First-principles data

Crystal; Space group; System; Theory; Result; expt.
Al3InN4; Pm; -2% biaxial strain in the (010) plane; PBEsol on HSE06 bands + spin-orbit coupling; "one-third of the trace of the electron mobility tensor at room temperature 571.8 cm2/V·s; mean electron mobility in the plane of strain at room temperature 527.1 cm2/V·s; cross-plane electron mobility (normal to the strained plane, 300 K) 661.2 cm2/V·s; hole mobility at room temperature averaged over x, y and z 34.67 cm2/V·s; average μh in the strain plane at room temperature 16.29 cm2/V·s; out-of-plane hole mobility at room temperature (normal to the strain plane) 71.45 cm2/V·s"; -
wurtzite beryllium oxide; P63mc; -; PBEsol on HSE06 bands + spin-orbit coupling; "one-third of the trace of the electron mobility tensor at room temperature 451.4 cm2/V·s; electron mobility in the ab plane at room temperature 444.0 cm2/V·s; electron mobility parallel to c at room temperature 466.4 cm2/V·s; mean electron mobility in the plane of strain at room temperature 455.2 cm2/V·s; cross-plane electron mobility (normal to the strained plane, 300 K) 444.0 cm2/V·s"; -
Al2GaP3; I-4m2; -; PBEsol on HSE06 bands + spin-orbit coupling; "one-third of the trace of the electron mobility tensor at room temperature 437.0 cm2/V·s; electron mobility in the ab plane at room temperature 411.4 cm2/V·s; electron mobility parallel to c at room temperature 488.3 cm2/V·s; electron mobility μe in the loading direction at room temperature 488.3 cm2/V·s; mean electron mobility transverse to the applied stress at room temperature 411.4 cm2/V·s; hole mobility at room temperature averaged over x, y and z 135.8 cm2/V·s"; -
zinc-blende beryllium sulfide; F-43m; +1% biaxial strain in the (111) plane; PBEsol on HSE06 bands + spin-orbit coupling; "one-third of the trace of the electron mobility tensor at room temperature 450.5 cm2/V·s; mean electron mobility in the plane of strain at room temperature 452.1 cm2/V·s; cross-plane electron mobility (normal to the strained plane, 300 K) 447.4 cm2/V·s; hole mobility at room temperature averaged over x, y and z 174.4 cm2/V·s; average μh in the strain plane at room temperature 84.83 cm2/V·s; out-of-plane hole mobility at room temperature (normal to the strain plane) 353.6 cm2/V·s"; -
Al2Ga2N3P; Cmm2; +1.5% biaxial strain in the (001) plane; PBEsol on HSE06 bands + spin-orbit coupling; "one-third of the trace of the electron mobility tensor at room temperature 823.9 cm2/V·s; mean electron mobility in the plane of strain at room temperature 847.4 cm2/V·s; cross-plane electron mobility (normal to the strained plane, 300 K) 776.8 cm2/V·s; hole mobility at room temperature averaged over x, y and z 104.3 cm2/V·s; average μh in the strain plane at room temperature 99.85 cm2/V·s; out-of-plane hole mobility at room temperature (normal to the strain plane) 113.3 cm2/V·s"; -
silver aluminum telluride; P-4m2; -; PBEsol on HSE06 bands + spin-orbit coupling; "one-third of the trace of the electron mobility tensor at room temperature 1067 cm2/V·s; electron mobility in the ab plane at room temperature 1063 cm2/V·s; electron mobility parallel to c at room temperature 1075 cm2/V·s; hole mobility at room temperature averaged over x, y and z 238.0 cm2/V·s; 300 K ab-plane hole mobility μh 257.0 cm2/V·s; hole mobility parallel to c at room temperature 199.9 cm2/V·s"; -
Li2PtH4; I4/mmm; -; PBEsol on HSE06 bands + spin-orbit coupling; "one-third of the trace of the electron mobility tensor at room temperature 93.99 cm2/V·s; electron mobility in the ab plane at room temperature 108.1 cm2/V·s; electron mobility parallel to c at room temperature 65.81 cm2/V·s"; -
Hf2N2S; P-3m1; at 6 GPa; PBEsol on HSE06 bands + spin-orbit coupling; "one-third of the trace of the electron mobility tensor at room temperature 177.1 cm2/V·s; electron mobility in the ab plane at room temperature 207.8 cm2/V·s; electron mobility parallel to c at room temperature 115.9 cm2/V·s; hole mobility at room temperature averaged over x, y and z 198.3 cm2/V·s; 300 K ab-plane hole mobility μh 175.3 cm2/V·s; hole mobility parallel to c at room temperature 244.3 cm2/V·s"; -
Al2AsSb; P3m1; at 0.5 GPa; PBEsol on HSE06 bands + spin-orbit coupling; "one-third of the trace of the electron mobility tensor at room temperature 3038 cm2/V·s; electron mobility in the ab plane at room temperature 3275 cm2/V·s; electron mobility parallel to c at room temperature 2564 cm2/V·s; hole mobility at room temperature averaged over x, y and z 675.2 cm2/V·s; 300 K ab-plane hole mobility μh 924.2 cm2/V·s; hole mobility parallel to c at room temperature 177.2 cm2/V·s"; -
indium monoxide; I4/mmm; -; PBEsol on HSE06 bands + spin-orbit coupling; "one-third of the trace of the electron mobility tensor at room temperature 651.2 cm2/V·s; electron mobility in the ab plane at room temperature 447.8 cm2/V·s; electron mobility parallel to c at room temperature 1058 cm2/V·s; hole mobility at room temperature averaged over x, y and z 75.22 cm2/V·s; 300 K ab-plane hole mobility μh 7.822 cm2/V·s; hole mobility parallel to c at room temperature 210.0 cm2/V·s"; -
Li4CdN2; R-3m; -; PBEsol on HSE06 bands + spin-orbit coupling; "one-third of the trace of the electron mobility tensor at room temperature 123.6 cm2/V·s; electron mobility in the ab plane at room temperature 140.9 cm2/V·s; electron mobility parallel to c at room temperature 89.04 cm2/V·s; hole mobility at room temperature averaged over x, y and z 35.92 cm2/V·s; 300 K ab-plane hole mobility μh 37.06 cm2/V·s; hole mobility parallel to c at room temperature 33.64 cm2/V·s"; -
InN; F-43m; -; PBEsol on HSE06 bands + spin-orbit coupling; "one-third of the trace of the electron mobility tensor at room temperature 11320 cm2/V·s; electron mobility μe in the loading direction at room temperature 11320 cm2/V·s; mean electron mobility transverse to the applied stress at room temperature 11320 cm2/V·s; mean hole mobility transverse to the applied stress at room temperature 98.10 cm2/V·s"; "electron mobility 220 cm²/(V s) (zincblende, 300 K); InN (wurtzite, P63mc): hole mobility 30 cm²/(V s) (300 K)"